formula; system; theory; remark; total energy difference with respect to the Pca2_1 ferroelectric film [meV per formula unit]
Sr-doped monoclinic Hf0.5Zr0.5O2 (P21/c) with Sr on 3.12% of cation sites and charge-compensating vacancies on 1.56% of O sites; clamped to the polar phase's (001) plane at 0% biaxial strain, in its own lowest orientation, one quasi-random Zr16Hf15SrO63 cell; DFT (LDA); not checked against measurements; -24.9
charge-compensated Be-doped tetragonal Hf0.5Zr0.5O2 (P42/nmc) with Be on 3.12% of cation sites and vacancies on 1.56% of O sites; clamped to the polar phase's (001) plane at 0% biaxial strain, in its own lowest orientation, one quasi-random Zr16Hf15BeO63 cell; HSE06 on r²SCAN+rVV10 geometries; "the same calculation in r2SCAN+rVV10 missed its lab check; the tetragonal cell is distorted, and is tetragonal only on average"; 21.8
Y-doped monoclinic HfO2 (P21/c) with Y on 6.25% of cation sites and charge-compensating vacancies on 1.56% of O sites; clamped to the polar phase's (001) plane at -1% biaxial strain, in its own lowest orientation, one quasi-random Hf30Y2O63 cell; r²SCAN+rVV10; not checked against measurements; -24.0